Computed values

Formula & Symmetry & Method & E_form [eV atom⁻¹] \\
\hline
W₃Ti₅Si₆Ge₂ & Pmm2 & PET-MAD-S 1.6 (machine-learned potential) & -0.27 \\